First-principles data

- Ni2Pt3Fe4 (C2/m): PBEsol mean distance between the nickel site and the 12 closest atoms 2.603 angstrom
- In2Ni3Co (Cm): PBEsol mean distance between the nickel site and the 12 closest atoms 2.664 angstrom
- CoAgNi6 (P2/m): r²SCAN mean distance between the nickel site and the 12 closest atoms 2.519 angstrom
- In2CuNi3 (P3m1), in the Au3CuIn2 lattice: PBEsol (remark: doubtful: a control may not isolate what it is meant to, or may not be quite as described) mean distance between the nickel site and the 12 closest atoms 2.852 angstrom